HSE06 gives BiPO4 (I41/amd, #141) a calculated minimum direct band gap of 6.09 eV. HSE06 predicts that Re3Se4Br (P-1, #2) has a calculated minimum direct band gap of 1.81 eV. HSE06 predicts that TaAcO4 (I41/a, #88) has a calculated minimum direct band gap of 6.57 eV. r²SCAN predicts that Ag2HF7 (C2, #5) has a calculated minimum direct band gap of 1.31 eV. HSE06 predicts that TaCsF6 (F-43m, #216) has a calculated minimum direct band gap of 8.81 eV. Measurements on NaClO4 (Cmcm) find a density of 2.52 g/cm³ (298 K). HSE06 predicts that NaClO4 (I41/a, #88) has a calculated minimum direct band gap of 7.62 eV and a mass per unit volume of 2.54 g/cm³. r²SCAN predicts that La2IrO6 (P2/c) has a calculated minimum direct band gap of 0.99 eV. HSE06 gives HfPbTl2Se4 (C2/c, #15) a calculated minimum direct band gap of 2.03 eV.